Simulation summary

At the r2SCAN level, Cr2N5TiW2 in P3m1 shows a magnetic moment per atom of 0.25 Bohr magnetons per atom.
At the r2SCAN level, CoRu5Ta2 in P4/mmm (+3% (100) biaxial strain, out-of-plane dimension fixed) shows an average DOS within approximately ±0.2 eV of the Fermi level of 1.180 states/eV per atom, a total energy per atom referenced to zero strain of 46.22 meV/atom and an average in-plane stress (tensile positive) of 16.39 GPa.
According to r2SCAN, V2MoO8 in Cmm2 (-0.75% uniaxial strain along [100]) has a distance from Mo to its farthest first-shell neighbor of 1.903 angstrom and a mean strain normal to the load axis of 0.313 %.
At the BEEF-vdW level, C2SnZnZr4 in P-6m2 shows an average DOS within approximately ±0.2 eV of the Fermi level of 0.596 states/eV per atom.